With rev-vdW-DF2, we obtain for boron phosphide (BP) in P63/mmc, No. 194 (ε_[1-100] = -0.5%, uniaxial) an energy relative to the unstrained cell of 0.486 meV/atom and a uniaxial stress, positive in tension of -1.910 GPa. Calculations on TiSn3S8 in R-3m, No. 166 (ε_[11-20] = +3%, uniaxial) with DFT-PBEsol yield a volume of 22.5 Å³/atom. With SCAN, we obtain for Zr2CAl MAX phase in P63/mmc, No. 194 a density of states within about 0.2 eV of the Fermi level of 0.307 states/eV per atom. With DFT-HSE06, we obtain for Ca2VN3 in C2/c (+2.25% biaxial strain in the (001) plane, other dimensions held) a calculated smallest direct gap of 2.829 eV. With SCAN, we obtain for PbSiGe2 in P-4m2, No. 115 (remark: doubtful) a density of states within about 0.2 eV of the Fermi level of 0.067 states/eV per atom. Calculations on A15 Ta3Au in Pm-3n, No. 223 ((001) plane strained biaxially by -0.75%) with PET-OMat-S (machine-learned potential) yield an energy relative to the unstrained cell of 2.198 meV/atom and a mean in-plane stress, positive in tension of -2.701 GPa. Calculations on Pb2HfTiO6 in P4mm with DFT-PBE yield a hole mass (harmonic mean over directions) of 0.561 m_e. Calculations on ZrAgZnC2 in I-4m2, No. 119 ((001) plane strained biaxially by -1.6%) with PET-OMAD-S (machine-learned potential) yield an energy relative to the unstrained cell of 5.499 meV/atom and a mean in-plane stress, positive in tension of -3.055 GPa. With DFT-PBE, we obtain for MgZnW2O8 in P2 (+2% biaxial strain in the (001) plane) a hole mass (harmonic mean over directions) of 2.593 m_e, an energy relative to the unstrained cell of 5.217 meV/atom and a mean in-plane stress, positive in tension of 3.708 GPa. Experiment gives unstrained GeBiSbTe4 (trigonal, R-3m) a band gap of 0.2 eV. Calculations on GeBiSbTe4 in C2/m, No. 12 ((001) plane strained biaxially by +2%) with DFT-r2SCAN yield a calculated band gap of 0.00 eV. Calculations on Be3Zn3S4Se2 in Cm, No. 8 (ε_[001] = +0.5%, uniaxial) with HSE06@PBE yield a calculated smallest direct gap of 3.933 eV. With PBE+D3(BJ), we obtain for ZrSnS2Se2 in P3m1 (-2% uniaxial strain along [1-100]) a volume of 23.3 Å³/atom. Calculations on Sr2ZrRuO6 in P4/mbm, No. 127 (ε_[110] = +2%, uniaxial) with optB88-vdW yield a volume of 13.3 Å³/atom. Calculations on Ti2CN in R-3m, No. 166 (ε_[1-100] = -2.4%, uniaxial) with PET-OMat-S (machine-learned potential) yield an energy relative to the unstrained cell of 7.902 meV/atom and a uniaxial stress, positive in tension of -10.68 GPa. With DFT-PBE, we obtain for Fe3Co2Pt in Imma, No. 74 ((001) plane strained biaxially by +0.5%) a density of states within about 0.4 eV of the Fermi level of 0.910 states/eV per atom, a spin polarisation near the Fermi level of -62.46 %, a largest spin moment on one atom of 2.819 μB, an energy relative to the unstrained cell of 0.476 meV/atom and a mean in-plane stress, positive in tension of 1.340 GPa. With MACE-MPA-0 (machine-learned potential), we obtain for Mg2GeSiO6 in R3, No. 146 (R3 ordering, 12% unlike pairs) a formation energy of -2.44 eV/atom.